Computed values

RPBE on r2SCAN geometries run on NbC [Fm-3m], slip by 1/2[1-10] on (111) (remark: not checked against measurements) finished: unstable stacking fault energy γ_usf with relaxation only normal to the slip plane = 2331 mJ/m²
PBEsol on r2SCAN geometries run on cubic CoAl intermetallic [Pm-3m, no. 221], shear displacement by [001] across the (110) plane, ε_∥ = +2% (biaxial, in-plane, tension positive) (remark: not checked against measurements) finished: unstable stacking fault energy γ_usf with relaxation only normal to the slip plane = 1953 mJ/m²
r2SCAN run on cubic BN [F-43m, no. 216], 1/6[11-2](111) slip, glide set, n = 2×10²⁰ cm⁻³ (remark: not checked against measurements) finished: unstable stacking fault energy γ_usf with relaxation only normal to the slip plane = 3537 mJ/m², position of the unstable stacking fault as a fraction of the slip vector (normal relaxation only) = 0.5, τ_max (relaxed only along the normal) = 78.27 GPa, generalised stacking fault energy at complete slip, with relaxation restricted to the normal direction = 218 mJ/m²
LDA on r2SCAN geometries run on cubic Cu3Au intermetallic [Pm-3m, no. 221], 1/2[1-10](111) slip, cut at d = 2.19 Å, in-plane biaxial strain ε_∥ = −2% (tension positive) (remark: not checked against measurements) finished: unstable stacking energy, atoms relaxed laterally as well as along the fault normal = 293 mJ/m²
PBEsol on r2SCAN geometries run on tetragonal TiO2 (titanium oxide) [P42/mnm, no. 136], shear displacement by [001] across the (010) plane, interplanar spacing 0.90 Å at the slip plane (remark: not checked against measurements; the crystal is soft or unstable, so it depends on the cell's height) finished: unstable stacking energy, atoms relaxed laterally as well as along the fault normal = 1434 mJ/m²
LDA on r2SCAN geometries run on tetragonal GeO2 [P42/mnm, no. 136], shear displacement by [10-1] across the (101) plane, interplanar spacing 0.74 Å at the slip plane (remark: not checked against measurements) finished: unstable stacking energy, atoms relaxed laterally as well as along the fault normal = 3047 mJ/m²
PBEsol on r2SCAN geometries run on cubic RuAl intermetallic [Pm-3m, no. 221], 1/2[1-11](110) slip (remark: not checked against measurements) finished: unstable stacking energy, atoms relaxed laterally as well as along the fault normal = 1005 mJ/m²
r2SCAN run on rhombohedral Al2O3 (aluminum oxide) [R-3c, no. 167], 1/3[01-1-1](01-12) slip, interplanar spacing 1.35 Å at the slip plane (remark: not checked against measurements) finished: unstable stacking fault energy γ_usf with relaxation only normal to the slip plane = 4483 mJ/m², position of the unstable stacking fault as a fraction of the slip vector (normal relaxation only) = 0.56, τ_max (relaxed only along the normal) = 48.52 GPa
PBEsol on r2SCAN geometries run on cubic SiC [F-43m, no. 216], 1/2[110](001) slip, interplanar spacing 1.09 Å at the slip plane (remark: not checked against measurements) finished: unstable stacking fault energy γ_usf with relaxation only normal to the slip plane = 6811 mJ/m²
r2SCAN run on cubic ZnSe (zinc selenide) [F-43m, no. 216], 1/2[1-10](111) slip, shuffle set, free-hole concentration of 10×10²⁰ cm⁻³ (remark: not checked against measurements) finished: unstable stacking energy, atoms relaxed laterally as well as along the fault normal = 732 mJ/m², normalised shear displacement at the peak of the γ-line, relaxed laterally and along the normal = 0.5
HSE06 on r2SCAN geometries run on hexagonal ZnS (zinc sulfide) [P63mc, no. 186], 1/3[-1-123](11-22) slip, interplanar spacing 1.22 Å at the slip plane (remark: not checked against measurements) finished: unstable stacking energy, atoms relaxed laterally as well as along the fault normal = 1137 mJ/m²
PBEsol on r2SCAN geometries run on hexagonal AlN (aluminum nitride) [P63mc, no. 186], 1/3[-12-10](10-10) slip, cut through the narrow interlayer gap, 0.90 Å wide (remark: not checked against measurements) finished: unstable stacking energy, atoms relaxed laterally as well as along the fault normal = 3684 mJ/m²